{"formula": "B2PN", "sg": "Amm2, orthorhombic", "xc": "RPA@r²SCAN", "remark": "doubtful: the cell and its end members may not have kept one structure", "mixing enthalpy with respect to Fmm2 BN and Fmm2 BP [meV/atom]": 421.7}